DFT results

formula & symmetry & method & formation energy from the elements [eV/atom] \\
\hline
MnPt2O6 & P-31m, #162 & r²SCAN & -0.94 \\
EuCr2F12 & P-1, #2 & r²SCAN+U+rVV10 & -2.82 \\
RbPu2S6 & Immm, #71 & r²SCAN+rVV10 & -1.57 \\
K3PdIn2O6 & C2/m, #12 & r²SCAN & -1.51 \\
TaNb12Rh3 & Pmmm, #47 & r²SCAN & -0.23 \\
MgZn6Ga8 & R-3, #148 & r²SCAN & 0.09 \\
Ce2Ir3Ge5 & Ibam, #72 & r²SCAN & -0.81 \\
Tl3PrTm2Se6 & C2/m & r²SCAN+rVV10 & -1.58 \\
Ca7Mg & Fm-3m & r²SCAN & 0.02 \\
Ti4RhN2 & Cmcm, #63 & r²SCAN & -1.40 \\
ordered Ta0.75Nb0.25VO5 & Pm, #6 & r²SCAN & -2.81 \\
Rb3La2PaSe6 & C2/m, #12 & r²SCAN+rVV10 & -1.89 \\